Within transition-state theory on rev-vdW-DF2//r2SCAN+rVV10, the reaction [C5H7O2]* + Hf(NMe2)4 → NMe2* + [C5H7O2]Hf(NMe2)3* (Hf(NMe2)4 = tetrakis(dimethylamido)hafnium) at a full inhibitor layer of acetylacetone (enol) (bound by Hacac → C5H7O2* + H*; 2.6 per nm²) on clean C54-TiSi2(001) surface (1.57 nm² cell, gas at 10 Pa) (remark: not checked against measurements; from a constrained structure, not a true saddle; the slab has a lower form; with estimated vibrations) is found to have a log10 k_fwd (k_fwd in s⁻¹, adsorbed reactant) at 250 °C of -10.5.
Within transition-state theory on rev-vdW-DF2//r2SCAN+rVV10, the reaction [C4H10Si]H* + Hf(NMe2)4 → [C4H10Si]Hf(NMe2)3* + HNMe2 (Hf(NMe2)4 = tetrakis(dimethylamido)hafnium) at a full inhibitor layer of butylsilane (bound by SiH3(nBu) → SiC4H11* + ½ H2; 4.7 per nm²) on bare (110) face of tungsten (1.48 nm² cell, gas at 10 Pa) (remark: not checked against measurements; from a constrained structure, not a true saddle; with estimated vibrations) is found to have a log10 k_fwd (k_fwd in s⁻¹, adsorbed reactant) at 250 °C of -40.4.
The reaction [C6H5N]H* + Ru(acac)3 → [C6H5N]Ru(acac)2* + Hacac (Ru(acac)3 = tris(acetylacetonato)ruthenium) at a full inhibitor layer of aniline (bound by aniline → C6H6N* + ½ H2; 1.9 per nm²) on bare (0001) face of ruthenium (1.57 nm² cell, gas at 10 Pa) was studied in transition-state theory on optB88-vdW//r2SCAN+rVV10 (remark: not checked against measurements; the top may be a constrained point on the way into the layer; with estimated vibrations), where its log10 k_fwd (k_fwd in s⁻¹, adsorbed reactant) at 250 °C equals 3.8.
Within transition-state theory on rev-vdW-DF2//r2SCAN+rVV10, the reaction Ru(tmm)(CO)3 → RuC7H6O3* (in which its C bonds to the surface's O; Ru(tmm)(CO)3 = tricarbonyl(trimethylenemethane)ruthenium) on bare amorphous Al2O3 surface (1.11 nm² cell, gas at 10 Pa) (remark: this method missed its lab check on sticking probabilities; one patch of a glass that a learned potential made; the adsorbed molecule has a nearly broken bond; with estimated vibrations) is found to have a log10 k_fwd (k_fwd in s⁻¹, adsorbed reactant) at 250 °C of 6.2.
The reaction Ru(tmm)(CO)3 → Ru(tmm)(CO)2* + CO (Ru(tmm)(CO)3 = tricarbonyl(trimethylenemethane)ruthenium) at a full inhibitor layer of (dimethylamino)trimethylsilane (bound by SiMe3(NMe2) + H* → SiC3H9* + C2H7N; 3.3 per nm²) on Si0.5Ge0.5(100):OH,H with OH on Si and H on Ge in each dimer, alternating sides along the row (1.22 nm² cell, gas at 10 Pa) was studied in transition-state theory on ωB97M-V//r2SCAN+rVV10 (remark: not checked against measurements; from a constrained structure, not a true saddle; one random arrangement of the alloy; with estimated vibrations), where its log10 k_fwd (k_fwd in s⁻¹, adsorbed reactant) at 250 °C equals -47.7.
Within transition-state theory on rev-vdW-DF2//r2SCAN+rVV10, the reaction O-H* + Ru(EtCp)2 → O-Ru(EtCp)* + EtCpH (Ru(EtCp)2 = bis(ethylcyclopentadienyl)ruthenium) at a full inhibitor layer of 3-hexyne (bound by hexyne + H* → C6H11*; 2.8 per nm²), less one molecule per cell, on wurtzite CoO(0001) with 5.7 bridging OH per nm² (a model of cobalt's native oxide) (1.40 nm² cell, gas at 10 Pa) (remark: not checked against measurements; this method nearly closes the oxide's gap; with estimated vibrations) is found to have a log10 k_fwd (k_fwd in s⁻¹, adsorbed reactant) at 250 °C of -12.0.
Within transition-state theory on ωB97M-V//r2SCAN+rVV10, the reaction O-[C3H9Si]* + Ru(EtCp)(NC4H4) → O-Ru(NC4H4)* + [C3H9Si]EtCp (Ru(EtCp)(NC4H4) = (ethylcyclopentadienyl)(pyrrolyl)ruthenium) at a full inhibitor layer of (dimethylamino)trimethylsilane (bound by SiMe3(NMe2) + H* → SiC3H9* + C2H7N; 2.8 per nm²), less one molecule per cell, on amorphous SiO2 with 4.1 OH/nm² (1.45 nm² cell, gas at 10 Pa) (remark: not checked against measurements; a higher saddle may lie on the way; from a constrained structure, not a true saddle; one patch of a glass that a learned potential made; the slab has a lower form; with estimated vibrations) is found to have a log10 k_fwd (k_fwd in s⁻¹, adsorbed reactant) at 250 °C of -25.7.
Within transition-state theory on ωB97M-V//r2SCAN+rVV10, the reaction O-H* + HfCl4 → O-HfCl3* + HCl at a full inhibitor layer of (dimethylamino)trimethylsilane (bound by SiMe3(NMe2) + H* → SiC3H9* + C2H7N; 3.1 per nm²) on surface-hydroxylated (-111)-oriented monoclinic HfO2 carrying 2.3 terminally bound and 2.3 bridged OH per nm² (1.31 nm² cell, gas at 10 Pa) (remark: not checked against measurements; a higher saddle may lie on the way; an unconfirmed saddle; with estimated vibrations) is found to have a log10 k_fwd (k_fwd in s⁻¹, adsorbed reactant) at 250 °C of -15.6.
Within transition-state theory on rev-vdW-DF2//r2SCAN+rVV10, the reaction C4H12NOSi* + H2 → C4H13NOSi + H* at a full inhibitor layer of bis(dimethylamino)dimethylsilane (bound by SiMe2(NMe2)2 + H* → SiC4H12N* + C2H7N; 2.0 per nm²) on amorphous MoO3 with 4.1 × 10¹⁴ OH/cm² (model of Mo native oxide) (1.46 nm² cell, gas at 10 Pa) (remark: r2SCAN+rVV10 missed its lab check on layers' densities and losses; one patch of a glass that a learned potential made; with estimated vibrations) is found to have a log10 k_fwd (k_fwd in s⁻¹, adsorbed reactant) at 250 °C of -6.7.
Within transition-state theory on optB88-vdW//r2SCAN+rVV10, the reaction [C6H6N]* + MoCl5 → Cl* + [C6H6N]MoCl4 at a full inhibitor layer of aniline (bound by aniline + OH* → C6H6N* + H2O; 3.3 per nm²), less one molecule per cell, on hydroxylated hexagonal La2O3(0001), with 10.0 OH per nm² (1.20 nm² cell, gas at 10 Pa) (remark: not checked against measurements; the adsorbed precursor is ionized, so this holds only at about one per cell; the slab has a lower form; the surface has many forms, and lower ones may exist; with estimated vibrations) is found to have a log10 k_fwd (k_fwd in s⁻¹, adsorbed reactant) at 400 °C of 9.7.
The reaction [C6H5O3P]H* + MoCl5 → [C6H5O3P]MoCl4* + HCl at a full inhibitor layer of phenylphosphonic acid (bound by PhPO3H2 → PC6H6O3* + ½ H2; 4.5 per nm²), less one molecule per cell, on TiN (100), bare (1.78 nm² cell, gas at 10 Pa) was studied in transition-state theory on optB88-vdW//r2SCAN+rVV10 (remark: not checked against measurements; an unconfirmed saddle; each molecule is taken to wait as the bound ion; the adsorbed precursor is ionized, so this holds only at about one per cell; with estimated vibrations), where its log10 k_fwd (k_fwd in s⁻¹, adsorbed reactant) at 400 °C equals -5.2.
Within transition-state theory on rev-vdW-DF2//r2SCAN+rVV10, the reaction Ru(EtCp)(dmpd) → Ru(EtCp)* + dmpd* (Ru(EtCp)(dmpd) = (2,4-dimethylpentadienyl)(ethylcyclopentadienyl)ruthenium) on bare Co(0001) (0.84 nm² cell, gas at 10 Pa) (remark: this method missed its lab check on sticking probabilities; a lower, reacted state exists; crowded by its periodic images; with estimated vibrations) is found to have a log10 k_fwd (k_fwd in s⁻¹, adsorbed reactant) at 250 °C of 7.3.
Within transition-state theory on optB88-vdW//r2SCAN+rVV10, the reaction Ru(tmm)(CO)3 → Ru(tmm)(CO)2* + CO* (Ru(tmm)(CO)3 = tricarbonyl(trimethylenemethane)ruthenium) at a full inhibitor layer of butanoic acid (bound by nPrCOOH → C4H7O2* + ½ H2; 6.1 per nm²) on bare Cu(111) (1.48 nm² cell, gas at 10 Pa) (remark: not checked against measurements; a higher saddle may lie on the way; a surface atom is drawn up, over an unknown barrier; an unconfirmed saddle; the inhibitors move aside, over an unknown barrier; with estimated vibrations) is found to have a log10 k_fwd (k_fwd in s⁻¹, adsorbed reactant) at 250 °C of -13.8.
Within transition-state theory on rev-vdW-DF2//r2SCAN+rVV10, the reaction [C4H9S]* + Hf(NMe2)4 → NMe2* + [C4H9S]Hf(NMe2)3 (Hf(NMe2)4 = tetrakis(dimethylamido)hafnium) at a full inhibitor layer of butanethiol (bound by BuSH → C4H9S* + H*; 4.4 per nm²) on bare NiSi(010), in the setting Pnma, whose b is the shortest axis (1.13 nm² cell, gas at 10 Pa) (remark: not checked against measurements; crowded by its periodic images; from a constrained structure, not a true saddle; the slab has a lower form; with estimated vibrations) is found to have a log10 k_fwd (k_fwd in s⁻¹, adsorbed reactant) at 250 °C of -35.2.
Within transition-state theory on rev-vdW-DF2//r2SCAN+rVV10, the reaction MoO2Br* + H2 → MoHOBr(OH)* on amorphous TiO2 (4.1 OH per nm²) that has undergone O-H* + MoO2Br2 → O-MoO2Br* + HBr (1.46 nm² cell, gas at 10 Pa) (remark: not checked against measurements; one patch of a glass that a learned potential made; the precursor's own reaction is doubtful; with estimated vibrations) is found to have a log10 k_fwd (k_fwd in s⁻¹, adsorbed reactant) at 250 °C of -5.3.
The reaction O-H* + Ru(dmbd)(CO)3 → O-Ru(CO)3(dmbd·H)* (Ru(dmbd)(CO)3 = tricarbonyl(2,3-dimethylbutadiene)ruthenium) on hydroxylated wurtzite ZnO(0001), with 5.6 bridging OH per nm² (1.08 nm² cell, gas at 10 Pa) was studied in transition-state theory on rev-vdW-DF2//r2SCAN+rVV10 (remark: this method missed its lab check on sticking probabilities; a lower path may exist; a lower, reacted state exists; the polar slab has an unscreened field; with estimated vibrations), where its log10 k_fwd (k_fwd in s⁻¹, adsorbed reactant) at 250 °C equals -3.7.